[B3LYP-D4/C-PCM] the third transition state in the aqueous cleavage of the Si-Si bond of SiH2(OH)-Si(OH)3 (a cluster model of silicon) by HF, 3 further explicit waters, etchant at 1 mol/L, associative path; at this point: 3 H transfers: Si–Si distance to the leaving group = 4.062 Å, imaginary frequency (absolute value) = 431 cm^-1
[B3LYP-D4/C-PCM] second intermediate in the aqueous cleavage of the Si-Si bond of SiF3-Si(SiH3)3 (a cluster model of silicon) by OH⁻, 3 further explicit waters, etchant at 1 mol/L, associative path; at this point: with the bond broken and a new group on the center: Si–Si distance to the leaving group = 4.782 Å, new-bond length d(Si–O) = 1.576 Å, angle subtended at the central atom by the added group and the leaving group = 63 deg
[B3LYP-D4/C-PCM] intermediate in the aqueous cleavage of the Si-Si bond of Si(SiH3)3-SiH3 (a cluster model of silicon) by F⁻, 3 further explicit waters, etchant at 1 mol/L, direct path with no adduct; at this point: with the bond broken and a new group on the center: Si–Si distance to the leaving group = 3.584 Å, new-bond length d(Si–F) = 1.695 Å, angle subtended at the central atom by the added group and the leaving group = 169 deg
[B3LYP-D4/C-PCM] the second intermediate in the aqueous cleavage of the Si-Si bond of SiH(SiH3)F-SiH3 (a cluster model of silicon) by OH⁻, 3 further explicit waters, etchant at 1 mol/L, associative path; at this point: with the bond broken and a new group on the center: Si–Si distance to the leaving group = 4.099 Å, new-bond length d(Si–O) = 1.633 Å, angle subtended at the central atom by the added group and the leaving group = 46 deg
[B3LYP-D4/C-PCM] first intermediate in the aqueous cleavage of the Si-Si bond of SiH2(OH)-SiH2OH (a cluster model of silicon) by water, 3 further explicit waters, in pure water, associative path; at this point: adduct: Si–Si distance to the leaving group = 2.379 Å
[B3LYP-D4/C-PCM] first transition state in the aqueous cleavage of the Si-Si bond of Si(OH)3-SiH3 (a cluster model of silicon) by F⁻, 3 further explicit waters, etchant at 1 mol/L, associative path; at this point: Si-F forms: Si–Si distance to the leaving group = 2.336 Å, imaginary frequency (absolute value) = 122 cm^-1, d(Si–F) of the forming bond = 2.141 Å, ∠(forming bond, bond to LG) = 76 deg
[B3LYP-D4/C-PCM] first intermediate in the aqueous cleavage of the Si-Si bond of Si(SiH3)F2-SiH3 (a cluster model of silicon) by HF2⁻ with NH4⁺, 3 further explicit waters, etchant at 1 mol/L, its parts already together, associative path; at this point: adduct: Si–Si distance to the leaving group = 2.353 Å
[B3LYP-D4/C-PCM] the first transition state in the aqueous cleavage of the Si-Si bond of SiH(OH)2-SiH3 (a cluster model of silicon) by HF, 3 further explicit waters, etchant at 1 mol/L, associative path; at this point: Si-F forms and H transfer: Si–Si distance to the leaving group = 2.343 Å, imaginary frequency (absolute value) = 139 cm^-1, d(Si–F) of the forming bond = 2.206 Å, ∠(forming bond, bond to LG) = 78 deg